First-principles data

Formula & Space group & Functional & Resistivity times mean free path along worst axis [×10⁻¹⁶ Ω m²] \\
\hline
monoclinic Bi1 Ge2 La6 Se3 & C2/m, No. 12 & r2SCAN+rVV10 & 47.8 \\